Simulation summary

N-doped amorphous In-Zn-O (one N_O, In:Zn = 2:1), at an O site originally bonded to In at 2.07 Å, In at 2.15 Å, In at 2.23 Å, In at 2.52 Å by HSE06 (relaxed in HSE06) (remark: a learned potential made the glass; not checked against measurements, and a related check on crystals missed; one site in one model) → ΔE_rxn of O vacancy filling (½N2 reference, charge 0 → -1, EF = EC, negative when favored) 1.46 eV, ΔE_rxn of O vacancy filling (½N2 reference, charge +2 → -1, EF = EC, negative when favored) 1.16 eV
(0001) surface of β-Si3N4 covered with NH2 (6.0 nm⁻²) and NH (6.0 nm⁻²), reaction N-SiH2I* + N → N-SiHI* + NH (hydrogen abstraction by a radical; following N-H* + SiH2I2 → N-SiH2I* + HI; the grafted Si is bonded to one NH of the surface), 1.50 nm² cell by r²SCAN+rVV10 → saddle-point distance R(N···H) of the bond formed in the reaction 1.34 Å, saddle-point distance R(Si···H) of the bond broken in the reaction 1.71 Å, imaginary wavenumber of the transition state (lower limit) 1235 1/cm
freestanding (111)-oriented ZrO2 thin film 2 cation layers thick, cut from the ferroelectric orthorhombic Pca2_1 phase, polar axis c, in-plane lattice relaxed, with areas as cut, bare, faces named by its polarization as cut by r²SCAN+rVV10 (remark: not checked against measurements; the film left that phase as it relaxed, and what it became depends on the search) → interplanar spacing of cation planes 1 and 2, indexed from the surface the polarization points toward 3.192 Å
ThCr2Si2-type YIr2Si2 by r²SCAN + Boltzmann transport (remark: this method missed its lab check) → a-axis phonon-limited resistivity at 673 K 53.5 uOhm cm, ρph along the c axis at 673 K 24.3 uOhm cm, average electrical resistivity over crystal directions at 673 K, phonon scattering only 38.2 uOhm cm
Si(001)-(2×1):H surface (termination intact outside the sites involved), band of the antisymmetric B-H stretch of BH2 bonded to Ge and Si (one mode per cell) at the reacting site after the step BH3(g) → BH2* + H* (at the two atoms of one dimer (bare Si and bare Ge)), 2.4 nm² cell by r²SCAN+rVV10 (remark: the product may have lower forms) → mean bond distance of the stretching bonds 1.204 Å, bond-parallel Cartesian force constant k∥ between the two bonded atoms 20.3 eV/Å²
gaseous tetramethoxotin (Sn(OMe)4), Sn atom (bonded to 4 O), isolated molecule by r²SCAN ΔSCF on r²SCAN+rVV10 geometries → core-level Sn 3d5/2 binding-energy shift (relative to Sn bonded to 4 C in gaseous SnMe4) 1.56 eV, initial-state part of the Sn 3d5/2 shift (relative to Sn bonded to 4 C in gaseous SnMe4) 1.25 eV, final-state (screening) part of the Sn 3d5/2 shift (relative to Sn bonded to 4 C in gaseous SnMe4) 0.31 eV
cubic BAs (F-43m), interstitial W, with the pure elements as reservoirs by rev-vdW-DF2 with HSE06 band edges (remark: a lower state may be missing; not checked against measurements) → formation energy (EF = Eg/2) 6.31 eV, equilibrium charge state for a mid-gap Fermi level 0.00 e
InGaZnO4 with an amorphous structure, O atom (bonded to 1 In, 1 Ga and 1 Zn; 3.57 Å from the defect) at an O vacancy holding one H (charge +1; as H on metal; the missing O was bonded to 1 In, 1 Ga and 2 Zn; nearest metals Ga at 1.9 Å, Zn at 2.3 Å, Zn at 2.4 Å, In at 2.5 Å and Zn at 3.2 Å) by r2SCAN (remark: such values missed their lab check; a learned potential made the glass; the sign means little, as η is near 1) → C_Q(¹⁷O) 4.86 MHz, quadrupole asymmetry parameter η 0.94